DFT results

Al(C2H5)3 adsorbed on Al/Ir-terminated IrAl(110) precovered with 6.8 Cl per nm², 1.02 nm² cell / rev-vdW-DF2 (remark: this method missed its lab check on clean surfaces; an adsorbed state may be short-lived; it may split as it lands) / energy of adsorption (negative = exothermic): -1.32 eV
MoO2 adsorbed on Si-terminated Mo3Si(110) precovered with 14.8 Si per nm², 1.35 nm² cell / RPBE//rev-vdW-DF2 (remark: the same calculation in rev-vdW-DF2 missed its lab check on clean surfaces; the surface itself rearranges; a ligand has nearly left the adsorbed molecule; the layer has a lower arrangement that the search missed) / energy of adsorption (negative = exothermic): -3.93 eV / change in adsorption energy relative to the clean surface (positive = weaker binding): 0.73 eV
H2 adsorbed on bare Pd(111), coverage 0.95 per nm², intact / vdW-DF2 (remark: the same calculation in r2SCAN+rVV10 missed its lab check; at best metastable, as a reacted form is lower in r2SCAN+rVV10) / adsorption energy, defined as E(adsorbate/surface) − E(surface) − E(free adsorbate): -0.07 eV
adsorbed MoO2Cl2 on bare Ru(10-10), coverage 1.09 per nm², intact / rev-vdW-DF2 (remark: the same calculation in r2SCAN+rVV10 missed its lab check; at best metastable, as a reacted form is lower in r2SCAN+rVV10) / adsorption energy, defined as E(adsorbate/surface) − E(surface) − E(free adsorbate): -4.43 eV
Ir(C2H4)2(C5H7O2) on B-precovered Ir(111) (23.0 B per nm²), 1.61 nm² cell, acac: acetylacetonate / optB88-vdW//rev-vdW-DF2 (remark: the same calculation in rev-vdW-DF2 missed its lab check on clean surfaces; the layer has a lower arrangement that the search missed; the search may have missed a lower arrangement of the layer) / energy of adsorption (negative = exothermic): -2.75 eV
SiH3(NEt2) adsorbed on bare monoclinic ZrO2(-111), coverage 0.75 per nm², intact / RPBE-D3//r2SCAN+rVV10 (remark: not checked against measurements) / adsorption energy, defined as E(adsorbate/surface) − E(surface) − E(free adsorbate): -1.31 eV
CH3 adsorbed on Si-terminated NbSi2(10-12) precovered with 15.6 Si per nm², 1.53 nm² cell / optB88-vdW//rev-vdW-DF2 (remark: the same calculation in rev-vdW-DF2 missed its lab check on clean surfaces; the surface itself rearranges; the layer rearranges into a lower form than its reference; an adsorbed state may be short-lived; the layer has a lower arrangement that the search missed; the layer is metastable) / energy of adsorption (negative = exothermic): -2.83 eV / change in adsorption energy relative to the clean surface (positive = weaker binding): -0.35 eV
N2O/m-HfO2(001) (clean surface), coverage 0.95 per nm², intact / HSE06-D3//r2SCAN+rVV10 (remark: the surface is metastable, as it has a lower form) / adsorption energy, defined as E(adsorbate/surface) − E(surface) − E(free adsorbate): -0.71 eV
acetic acid adsorbed on β-Si3N4(0001) with 6.0 Si-H and 6.0 NH per nm², coverage 0.67 per nm², intact / r2SCAN+rVV10 (remark: not checked against measurements) / adsorption energy, defined as E(adsorbate/surface) − E(surface) − E(free adsorbate): -0.56 eV
adsorbed CO on bare Re(0001), coverage 0.95 per nm², intact / r2SCAN+rVV10 (remark: this method missed its lab check) / adsorption energy, defined as E(adsorbate/surface) − E(surface) − E(free adsorbate): -2.16 eV
Co(CO)3(NO) adsorbed on the CO-precovered Si-terminated CoSi2(111) surface (3.6 CO/nm²), 1.12 nm² cell / optB88-vdW//rev-vdW-DF2 (remark: the same calculation in rev-vdW-DF2 missed its lab check on clean surfaces) / energy of adsorption (negative = exothermic): -0.69 eV
AlH(CH3)2 on the Al-terminated (110) surface of Al3Ta precovered with 17.9 Ta/nm², 1.4 nm² cell / r2SCAN+rVV10//rev-vdW-DF2 (remark: the same calculation in rev-vdW-DF2 missed its lab check on clean surfaces; it may split as it lands) / energy of adsorption (negative = exothermic): -4.23 eV / change in adsorption energy relative to the clean surface (positive = weaker binding): -2.27 eV
SiH3N(CH3)2 on Co/Si-terminated CoSi(100) with preadsorbed acac (2.6 nm⁻²), 1.56 nm² cell, acac: acetylacetonate / r2SCAN+rVV10//rev-vdW-DF2 (remark: the same calculation in rev-vdW-DF2 missed its lab check on clean surfaces; it may split as it lands; the slab's lower magnetic state isn't used) / energy of adsorption (negative = exothermic): -0.39 eV
H2 adsorbed on Al-terminated Al3Ti(110) precovered with 8.6 I per nm², 1.4 nm² cell / RPBE//rev-vdW-DF2 (remark: the same calculation in rev-vdW-DF2 missed its lab check on clean surfaces; the surface itself rearranges; the layer rearranges into a lower form than its reference; the layer has a lower arrangement that the search missed; the search may have missed a lower arrangement of the layer; may include a further rebuilding of the surface) / energy of adsorption (negative = exothermic): 0.02 eV / change in adsorption energy relative to the clean surface (positive = weaker binding): 0.01 eV
adsorbed NO on bare Cu(100), coverage 0.99 per nm², intact / r2SCAN+rVV10 (remark: this method missed its lab check) / adsorption energy, defined as E(adsorbate/surface) − E(surface) − E(free adsorbate): -1.52 eV
SiMe3Cl adsorbed on α-quartz SiO2(10-10) with 7.6 vicinal silanols per nm², coverage 0.76 per nm², intact / rev-vdW-DF2//r2SCAN+rVV10 (remark: the same calculation in r2SCAN+rVV10 missed its lab check) / adsorption energy, defined as E(adsorbate/surface) − E(surface) − E(free adsorbate): -0.39 eV
SiCl4 adsorbed on (111)-oriented, Ni/Si-terminated NiSi after predeposition of 7.8 Ni atoms per nm², 1.16 nm² cell / RPBE//rev-vdW-DF2 (remark: the same calculation in rev-vdW-DF2 missed its lab check on clean surfaces) / energy of adsorption (negative = exothermic): 0.14 eV
EtOH adsorbed on bare α-Al2O3(1-102), coverage 0.82 per nm², intact / HSE06-D3//r2SCAN+rVV10 / adsorption energy, defined as E(adsorbate/surface) − E(surface) − E(free adsorbate): -1.90 eV
Ti(OiPr)4 adsorbed on bare In0.5Ga0.5As(110), coverage 0.51 per nm², intact / r2SCAN+rVV10 (remark: this method missed its lab check; the alloy is an ordered stand-in) / adsorption energy, defined as E(adsorbate/surface) − E(surface) − E(free adsorbate): -1.83 eV
SiMe3(NMe2) adsorbed on AlN(0001), with OH on three in four of the top Al atoms and H2O on the rest, coverage 1.00 per nm², intact / ωB97M-V//r2SCAN+rVV10 (remark: not checked against measurements; the slab has an unscreened polarization field; the surface is metastable, as it has a lower form) / adsorption energy, defined as E(adsorbate/surface) − E(surface) − E(free adsorbate): -0.73 eV
H2 adsorbed on Al-terminated γ-TiAl(110) precovered with 7.3 I per nm², 1.37 nm² cell / r2SCAN+rVV10//rev-vdW-DF2 (remark: the same calculation in rev-vdW-DF2 missed its lab check on clean surfaces; the surface itself rearranges; the layer rearranges into a lower form than its reference; an adsorbed state may be short-lived; the search may have missed a lower arrangement of the layer; may include a further rebuilding of the surface; the slab's lower magnetic state isn't used) / energy of adsorption (negative = exothermic): -0.04 eV / change in adsorption energy relative to the clean surface (positive = weaker binding): 0.00 eV
RhF6 adsorbed on Si-terminated MnP-structured RhSi(011) (b < a < c) precovered with 12.6 H nm⁻², 1.58 nm² cell / rev-vdW-DF2 (remark: this method missed its lab check on clean surfaces; it may split as it lands) / energy of adsorption (negative = exothermic): -5.31 eV / change in adsorption energy relative to the clean surface (positive = weaker binding): 0.97 eV
CoCp(CO)2 adsorbed on GaN(0001), with NH2 on three in four of the top Ga atoms and NH3 on the rest, coverage 0.95 per nm², intact / rev-vdW-DF2//r2SCAN+rVV10 (remark: not checked against measurements; the slab has an unscreened polarization field) / adsorption energy, defined as E(adsorbate/surface) − E(surface) − E(free adsorbate): -0.50 eV
CH3OH adsorbed on Mo(110) already carrying 4.5 N(CH3)2 adsorbates per square nanometre, 1.12 nm² cell / optB88-vdW//rev-vdW-DF2 (remark: the same calculation in rev-vdW-DF2 missed its lab check on clean surfaces) / energy of adsorption (negative = exothermic): -0.38 eV
Al(C2H5)3 on Al-terminated θ-CuAl2(001) at an hfac precoverage of 2.2 per nm², 1.83 nm² cell, hfac: hexafluoroacetylacetonate / rev-vdW-DF2 (remark: this method missed its lab check on clean surfaces; the layer rearranges into a lower form than its reference; the search may have missed a lower arrangement of the layer) / energy of adsorption (negative = exothermic): -0.70 eV
SiHCl3 at Ni-terminated Ni2Si(100) (δ phase, b < a < c axis convention) precovered by 13.4 Si per nm², 1.05 nm² cell / optB88-vdW//rev-vdW-DF2 (remark: the same calculation in rev-vdW-DF2 missed its lab check on clean surfaces) / energy of adsorption (negative = exothermic): -0.58 eV
Ti(N(CH3)2)2Cl2 adsorbed on Si-terminated C54-TiSi2(111) precovered with 13.9 H per nm², 1.36 nm² cell / RPBE//rev-vdW-DF2 (remark: the same calculation in rev-vdW-DF2 missed its lab check on clean surfaces; the surface itself rearranges; may include a further rebuilding of the surface) / energy of adsorption (negative = exothermic): 0.43 eV
atomic Cl adsorbed on Si-terminated PtSi(011) (axes b < a < c) precovered with 10.1 Pt per nm², 1.58 nm² cell / optB88-vdW//rev-vdW-DF2 (remark: the same calculation in rev-vdW-DF2 missed its lab check on clean surfaces; the surface itself rearranges; an adsorbed state may be short-lived) / energy of adsorption (negative = exothermic): -3.31 eV / change in adsorption energy relative to the clean surface (positive = weaker binding): 0.48 eV
AlH2Cl adsorbed on the Al-terminated NiAl(100) surface / optB88-vdW//rev-vdW-DF2 (remark: the same calculation in rev-vdW-DF2 missed its lab check) / energy of adsorption (negative = exothermic): -2.64 eV / E_f [reference phases: Al(s), HCl(g), H2(g)]: -3.03 eV
HCOOH on the fluorinated rutile SnO2(110) surface carrying 4.7 terminal and 4.7 bridging F atoms per nm², coverage 0.78 per nm², intact / HSE06-D3//r2SCAN+rVV10 (remark: not checked against measurements; depends on the slab's thickness) / adsorption energy, defined as E(adsorbate/surface) − E(surface) − E(free adsorbate): -0.60 eV
Hf(CH3O)(MeCp)2(CH3) adsorbed on Si-terminated HfSi(210) (axes b < c < a) / RPBE//rev-vdW-DF2 (remark: the same calculation in rev-vdW-DF2 missed its lab check) / energy of adsorption (negative = exothermic): 0.29 eV / E_form using solid Hf and CH4, H2O and H2 gases as references: 13.97 eV
Sc(Me-amd)Cp2 adsorbed on Sc/Si-terminated ScSi(010) (axes c < a < b), Me-amd: N,N'-dimethylacetamidinate / RPBE//rev-vdW-DF2 (remark: the same calculation in rev-vdW-DF2 missed its lab check; an adsorbate's ring lies on the surface, and has nearly left its metal; some starts fell apart, so it may be short-lived) / energy of adsorption (negative = exothermic): 0.06 eV / E_form using solid Sc and CH4, NH3 and H2 gases as references: 15.14 eV